GGA-PBEsol predicts that ZrV6N7 (R-3) has a density of states within about 0.4 eV of the Fermi energy of 0.704 states/eV per atom.
GGA-PBE predicts that PdNi6AgIn4 (Pmm2) (+2.25% (001) biaxial strain) has a density of states within about 0.4 eV of the Fermi energy of 0.775 states/eV per atom, an energy relative to the unstrained structure of 8.702 meV atom⁻¹ and a mean biaxial stress (tension positive) of 3.428 GPa.